Calculated properties

When Heusler Co2FeGe is calculated with r2SCAN, the L* is 84, the a* value is -13, the yellowness (b*) is 15 and the C* (CIELAB color) is 20.